Formula, Case, Functional, Remark, Result
amorphous Al2O3 with 7.2 OH per 100 Å² of surface, "reaction butanal → butanal* (bound by its C and its O), surface cell area 1.11 nm², p = 10 Pa", transition-state theory on HSE06-D3(BJ)//r2SCAN+rVV10, r2SCAN+rVV10 missed its lab check on sticking probabilities; includes a surface proton's move; one patch of a glass that a learned potential made; the slab has a lower form; with estimated vibrations, log10 of the rate constant of the reaction from the adsorbed state in s⁻¹ (250 °C) 6.6
amorphous HfO2 with 6.7 OH per 100 Å² of surface, "reaction [C4H9S]* + HfCp2Me2 → Me* + [C4H9S]Hf(C5H5)2Me (HfCp2Me2 = bis(cyclopentadienyl)dimethylhafnium) at a full inhibitor layer of butanethiol (bound by BuSH + OH* → C4H9S* + H2O; 3.3 per nm²), less one molecule per cell,, surface cell area 1.19 nm², p = 10 Pa", transition-state theory on optB88-vdW//r2SCAN+rVV10, not checked against measurements; an unconfirmed saddle; one patch of a glass that a learned potential made; with estimated vibrations, log10 of the rate constant of the reaction from the adsorbed state in s⁻¹ (250 °C) -0.7
amorphous SiO2 with 4.1 OH per 100 Å² of surface, "reaction MoF6 → MoF5* + F* at a full inhibitor layer of acetic acid (bound by AcOH + OH* → C2H3O2* + H2O; 3.4 per nm²), surface cell area 1.45 nm², p = 10 Pa", transition-state theory on rev-vdW-DF2//r2SCAN+rVV10, not checked against measurements; an unconfirmed saddle; one patch of a glass that a learned potential made; the slab has a lower form; with estimated vibrations, log10 of the rate constant of the reaction from the adsorbed state in s⁻¹ (400 °C) 2.3
a-Si3N4 with an areal density of 4.3 per nm² for NH2 and 4.3 per nm² for NH, "reaction Mo(PhEt)2 → Mo(PhEt)* + PhEt (Mo(PhEt)2 = bis(ethylbenzene)molybdenum) at a full inhibitor layer of acetic acid (bound by AcOH + NH2* → C2H3O2* + NH3; 4.3 per nm²), less one molecule per cell,, surface cell area 1.16 nm², p = 10 Pa", transition-state theory on HSE06-D3(BJ)//r2SCAN+rVV10, "not checked against measurements; from a constrained structure, not a true saddle; its edge-sharing tetrahedra may be unusually reactive; one patch of a glass that a learned potential made; the slab has a lower form; the true top may be higher; with estimated vibrations", log10 of the rate constant of the reaction from the adsorbed state in s⁻¹ (250 °C) -9.6
Cu(111) (clean surface), "reaction [C6H6N]* + TaCl5 → Cl* + [C6H6N]TaCl4 at a full inhibitor layer of aniline (bound by aniline → C6H6N* + ½ H2; 5.4 per nm²), surface cell area 1.48 nm², p = 10 Pa", transition-state theory on rev-vdW-DF2//r2SCAN+rVV10, "not checked against measurements; a lower path may exist; an inhibitor lifts off the surface, over an unknown barrier; from a constrained structure, not a true saddle; the top may be a constrained point on the way into the layer; with estimated vibrations", log10 of the rate constant of the reaction from the adsorbed state in s⁻¹ (400 °C) -35.2
bare W(110), "reaction [C2H3O2]* + HfCp(OMe)3 → OMe* + [C2H3O2]Hf(C5H5)(OMe)2* (HfCp(OMe)3 = (cyclopentadienyl)trimethoxohafnium) at a full inhibitor layer of acetic acid (bound by AcOH → C2H3O2* + ½ H2; 7.4 per nm²), 1.48 nm² cell, gas at 10 Pa", transition-state theory on optB88-vdW//r2SCAN+rVV10, "not checked against measurements; from a constrained structure, not a true saddle; with estimated vibrations", log10 of the rate constant of the reaction from the adsorbed state in s⁻¹ (250 °C) -42.7
Ru(0001) (clean surface), "reaction [C2H3O2]* + HfCp(OMe)3 → OMe* + [C2H3O2]Hf(C5H5)(OMe)2* (HfCp(OMe)3 = (cyclopentadienyl)trimethoxohafnium) at a full inhibitor layer of acetic acid (bound by AcOH → C2H3O2* + ½ H2; 7.6 per nm²), surface cell area 1.57 nm², p = 10 Pa", transition-state theory on rev-vdW-DF2//r2SCAN+rVV10, "not checked against measurements; from a constrained structure, not a true saddle; its electronic state is in doubt; with estimated vibrations", log10 of the rate constant of the reaction from the adsorbed state in s⁻¹ (250 °C) -42.1
amorphous TiO2 with 4.1 OH per nm², "reaction O-H* + MoO2Cl2 → O-MoO2Cl* + HCl at a full inhibitor layer of butanethiol (bound by BuSH + OH* → C4H9S* + H2O; 2.7 per nm²), less one molecule per cell,, 1.46 nm² cell, gas at 10 Pa", transition-state theory on ωB97M-V//r2SCAN+rVV10, not checked against measurements; one patch of a glass that a learned potential made; with estimated vibrations, log10 of the rate constant of the reaction from the adsorbed state in s⁻¹ (400 °C) 3.5